r2SCAN+rVV10 run on Ba4In2O (space group I41/amd), neutral Ba vacancy, Ba-rich finished: formation energy = 1.19 eV
r2SCAN meta-GGA run on HfTa2C3 (space group Immm), neutral C vacancy, C-rich finished: formation energy = 0.68 eV
r2SCAN+rVV10 run on AgCuCdSnSe4 (space group I-4), neutral Se vacancy, Se-rich finished: formation energy = 1.74 eV
r2SCAN+rVV10 run on GeIn2Se4 (space group I222), neutral Se vacancy, Se-rich finished: formation energy = 1.69 eV